Calculations on PdTa4(0 1 0) surface [Fmmm] (4.5 Å thick) with r²SCAN+SOC yield a N(E) within ~0.2 eV of E_F of 0.930 states/eV per atom.
With HSEsol, we obtain for CCuNb2S2(11-20) surface [P3m1] (8.3 Å thick) a N(E) within ~0.2 eV of E_F of 0.234 states/eV per atom.